Calculated properties

compound  space group  method  remark  Ba2H3NSe6–Sr2H3NSe6 mixing energy (P-62m endmembers as reference) [meV/atom]
BaSr3H6N2Se12  P-6  PBE+D3(BJ)  doubtful: it includes the strain energy of another functional's geometry  2.156